DFT results

With r2SCAN, we obtain for triclinic ordered YCuSnSe2.5S0.5 (P1, no. 1) a formation energy of -1.12 eV/atom.

With LDA, we obtain for monoclinic Hf2GeS4Se2 (Cm, no. 8) a formation energy of -1.07 eV/atom.

Calculations on tetragonal V3Si (P4/mmm, no. 123) with LDA yield a formation energy of -0.33 eV/atom. In the lab, V3Si (Pm-3n) shows a formation enthalpy of -150.62 kJ/mol, or -0.39028 eV/atom (298 K).

With LDA, we obtain for Ga4AlP4As (I-4m2) a formation energy of -0.44 eV/atom.

Calculations on orthorhombic ordered Ba0.5Sr0.5Cd2InGa (Amm2, no. 38) with r2SCAN yield a formation energy of -0.41 eV/atom.

With LDA, we obtain for rhombohedral In4AsBi3 (R3m, no. 160) a formation energy of 0.00 eV/atom.

Calculations on LiNaO (P4/nmm) with HSE06 yield a formation energy of -1.26 eV/atom.

With HSE06, we obtain for rhombohedral Au3Co (R-3m, no. 166) a formation energy of -0.02 eV/atom.